DFT-PBEsol run on tetragonal VHgC4N4S4 in I-4, #82 finished: largest single-site spin moment (m_max) = 0.862 μB
DFT-PBEsol run on CaMnRuGe2 in I-4m2, spins 120° spiral finished: average distance from each atom to its closest neighbor = 2.571 Å
DFT-r2SCAN run on CrAu6In in P4/mmm, spins alternating (001) planes finished: net magnetic moment μ = 0.00 μB per atom
GFN1-xTB (tight binding) run on In5CN4 in I4/m, +2.25% biaxial strain in the (110) plane finished: E(ε) − E(0) = 10.76 meV/atom, mean biaxial stress (tension positive) = 5.048 GPa
DFT-HSE06 run on orthorhombic GaIr2Mn2Ti2Si in C222, #21, up-up-down spin configuration finished: density of states within about 0.4 eV of the Fermi energy = 0.227 states/eV per atom, spin polarization near the Fermi level = -31.18 %, largest single-site spin moment (m_max) = 1.440 μB
DFT-r2SCAN run on rhombohedral Ir4Sb4TeS3 in R3, #146 finished: ΔEf = -0.53 eV per atom
DFT-PBEsol run on rhombohedral AlInO3 in R3c, #161, at the lattice parameters of BiAlO3 finished: C44 = 69.67 GPa, Hill-averaged Poisson ratio = 0.239, vL (polycrystal) = 6.396 km s⁻¹, polycrystalline transverse sound velocity = 3.746 km s⁻¹, Debye temperature from elastic constants = 556.0 K
DFT-r2SCAN run on EuCo4P3 in P4/mmm, +2% biaxial strain in the (001) plane finished: density of states within about 0.2 eV of the Fermi energy = 0.518 states/eV per atom, spin polarization near the Fermi level = 19.71 %, largest single-site spin moment (m_max) = 6.780 μB, E(ε) − E(0) = 10.52 meV/atom, mean biaxial stress (tension positive) = 5.929 GPa
DFT-r2SCAN run on monoclinic Sn2In5 in C2/m, #12, uniaxial strain ∥ [100]: +1% finished: distance from tin to the furthest atom in its first coordination sphere = 3.451 Å, mean transverse strain ε_trans = -0.305 %
DFT (LDA) run on tetragonal BiNiPt6 in P4/mmm, #123 (remark: doubtful: it includes the strain energy of another functional's geometry) finished: ΔEf = 0.05 eV per atom
mBJ run on hexagonal TiSiC2 in P63mc, #186, uniaxial strain ∥ [11-20]: +0.75% finished: electron band mass = 0.83 m_e
DFT-r2SCAN run on YCoZn4 in F-43m (remark: doubtful: the gap is so narrow that the bands may be inverted) finished: hole effective mass (harmonic mean over directions) = 0.200 m_e
r2SCAN-L run on rhombohedral VMgO3 in R-3, #148, collinear AFM, moments changing sign from one (10-10) plane to the next finished: net magnetic moment μ = 0.00 μB per atom
revPBE0 run on orthorhombic HfAgScS4 in Imma, #74, at the lattice parameters of ScAgHfSe4 finished: theoretical energy band gap = 2.71 eV
TASK run on Tl2NaLaF6 in I4/m finished: electron band mass = 0.60 m_e
DFT-HSE06 run on B2 VRu in Pm-3m finished: B0 = 288 GPa
PET-OMAD-S (machine-learned potential) run on rhombohedral MoTa4S10 in R3m, #160 (remark: doubtful: it includes the strain energy of another functional's geometry) finished: ΔEf = -1.09 eV per atom
revTPSS run on trigonal InAl5Sb2As4 in P3m1, #156 finished: electron band mass = 0.09 m_e
DFT-r2SCAN run on hexagonal WO3 in P6322, #182, at the lattice parameters of TeO3 finished: median ħω of optical transitions = 4.660 eV
rMS-RPBEl run on 1T-NbS2 in P-3m1 (remark: doubtful: it includes the strain energy of another functional's geometry) finished: relative energy E_rel (reference: R3m structure) = 26.88 meV/atom
DFT-r2SCAN run on BaVO3 in Pm-3m finished: net magnetic moment μ = 0.20 μB per atom
DFT-r2SCAN run on trigonal AgNiCo8 in P3m1, #156 finished: net magnetic moment μ = 1.48 μB per atom
HISS run on cubic TlMnNb6 in Pm-3, #200 finished: theoretical energy band gap = 0.00 eV
rev-vdW-DF2 run on Hf4ZrTiS2Se10 in P1, +3% biaxial strain in the (001) plane finished: E(ε) − E(0) = 9.926 meV/atom, mean biaxial stress (tension positive) = 2.110 GPa